Task: estimate the DD-PBE0 on HSE06 geometries result for a substitutional Ir impurity at the Al site (IrAl) in alpha-Al$_2$O$_3$ (R$\bar{3}$c) (charge -2, spin 1, about C3 symmetry) (remark: this charge is never the stable one).
Answer: sum of Al atomic spin populations 0.01 electrons, sum of Ir atomic spin populations 1.56 electrons and sum of O atomic spin populations 0.43 electrons